{"formula": "FeCoSi4", "sg": "R-3m", "xc": "PBE", "density of states within about 0.4 eV of the Fermi energy [states/eV per atom]": 0.574}
{"formula": "Mo6PtAl", "sg": "#200", "case": "Al_{Pt}^0, 32-atom supercell", "xc": "AM05", "density of states within about 0.4 eV of the Fermi energy [states/eV per atom]": 0.666}
{"formula": "NiAs-type SnCu", "sg": "P63/mmc", "xc": "r2SCAN", "density of states within about 0.4 eV of the Fermi energy [states/eV per atom]": 0.287}
{"formula": "Ti4C3N", "sg": "#221", "case": "O_{N}, 1 out of 4", "xc": "PBEsol", "density of states within about 0.4 eV of the Fermi energy [states/eV per atom]": 0.263}
{"formula": "lacunar spinel GaTa4Se8", "case": "V_{Se}^0 (4-fold site), 26-atom supercell", "xc": "LAK", "remark": "doubtful", "density of states within about 0.4 eV of the Fermi energy [states/eV per atom]": 0.297}
{"formula": "Ga3Te4", "sg": "#227", "xc": "r2SCAN", "density of states within about 0.4 eV of the Fermi energy [states/eV per atom]": 0.282}
{"formula": "V2CN", "sg": "P4/mmm", "case": "P substituting for C, 1 in 8", "xc": "LDA", "density of states within about 0.4 eV of the Fermi energy [states/eV per atom]": 0.671}
{"formula": "TiNb2N3", "sg": "P21/m", "case": "Bi substituting for Ti, 1 in 4", "xc": "r2SCAN+D3(BJ)", "density of states within about 0.4 eV of the Fermi energy [states/eV per atom]": 0.330}
{"formula": "TaNb2C3", "sg": "#71", "case": "Bi_{Ta}, biaxial ε_∥ = +2% in (001) ({110} in cubic indices), 1/5 substitution", "xc": "PBE", "density of states within about 0.4 eV of the Fermi energy [states/eV per atom]": 0.303}
{"formula": "NbWO4", "sg": "#187", "case": "V_{O}^0 (next to 3 W), 24-atom supercell", "xc": "r2SCAN", "remark": "doubtful", "density of states within about 0.4 eV of the Fermi energy [states/eV per atom]": 0.340}
{"formula": "Pt2Si3", "sg": "#194", "xc": "PBEsol", "density of states within about 0.4 eV of the Fermi energy [states/eV per atom]": 0.265}
{"formula": "Al2CoCu", "sg": "P4/mmm", "xc": "PBEsol", "density of states within about 0.4 eV of the Fermi energy [states/eV per atom]": 0.442}
{"formula": "TiIrSi2", "sg": "#11", "case": "Ti_{Ir}^0, 32-atom supercell", "xc": "r2SCAN", "density of states within about 0.4 eV of the Fermi energy [states/eV per atom]": 0.499}
{"formula": "CoNi3Si8", "sg": "#65", "case": "V_{Ni}^0 (site 2 of 2), 24-atom supercell", "xc": "r2SCAN", "density of states within about 0.4 eV of the Fermi energy [states/eV per atom]": 0.217}
{"formula": "Sn2Si4C5Ge", "sg": "#6", "xc": "PBEsol", "density of states within about 0.4 eV of the Fermi energy [states/eV per atom]": 0.101}
{"formula": "SnWTe4", "sg": "#187", "case": "Bi_{Sn}, 1 out of 4", "xc": "rev-vdW-DF2", "density of states within about 0.4 eV of the Fermi energy [states/eV per atom]": 0.403}